Simulation summary

## Si vacancy (V_Si) near the interface of a coherent Si$_{0.5}$Ge$_{0.5}$ film on Si(001), at a depth of 4.9 Å in the Si$_{0.5}$Ge$_{0.5}$ from interface 1, with 2 Ge + 2 Si as nearest neighbors
HISS results
remark: one site in one model; the same calculation in HSE06 missed its lab check
E$_{t}$ − E$_{v}$ (0/-1), Si$_{0.5}$Ge$_{0.5}$: 0.52 eV
E$_{t}$ − E$_{v}$ (-1/-2), Si$_{0.5}$Ge$_{0.5}$: 0.85 eV

## SiO2 on Si0.5Ge0.5(001) strained to Si, Si dangling bond (backed by two Si and one Ge, a model of the Pb1 centre) near the interface, 1.0 Å into the Si0.5Ge0.5 from interface 1
TASK results
remark: one site in one model; one charge is only metastable; the same calculation in HSE06 failed its lab check on Si and SiC
E$_{t}$ − E$_{v}$ (+1/0), Si$_{0.5}$Ge$_{0.5}$: -0.63 eV